tetragonal Zn2Ni2SbAs (P4mm, #99)
functional: PET-OMat-S (machine-learned potential)
remark: without LO-TO splitting
highest zone-center phonon frequency: 222 cm⁻¹

trigonal GePb5 (P3m1, #156)
functional: SCAN
remark: doubtful: it includes the strain energy of another functional's geometry
formation energy: 0.12 eV per atom

hexagonal NbCuLi2O4 (P-6m2, #187)
functional: GGA-PBEsol
formation energy: -1.75 eV per atom

Ti3SiO8 (C2/m)
functional: GGA-PBEsol
remark: doubtful
mean electron effective mass: 0.92 electron masses